First-principles data

gaseous MgCl(NEt2)⁻, doublet, anion of: chloro(diethylamido)magnesium; ωB97X-D3(BJ); net atomic charge of magnesium in the Hirshfeld scheme 0.07 e; net atomic charge of chlorine in the Hirshfeld scheme -0.50 e; diethylamido (NEt2) Hirshfeld group charge -0.57 e; Hirshfeld spin population ρ_spin(Mg) 0.85; Hirshfeld spin population ρ_spin(Cl) 0.05; Hirshfeld spin population of the diethylamido group 0.10
gaseous MgEt(OH)⁺, doublet, cation of: ethyl(hydroxo)magnesium; ωB97X-D3(BJ); net atomic charge of magnesium in the Hirshfeld scheme 0.90 e; Hirshfeld charge on the ethyl group 0.42 e; Hirshfeld charge on the OH ligand -0.33 e; Hirshfeld spin population ρ_spin(Mg) 0.13; Hirshfeld spin pop. on Et 0.86; Hirshfeld N_α − N_β for the hydroxo ligand 0.01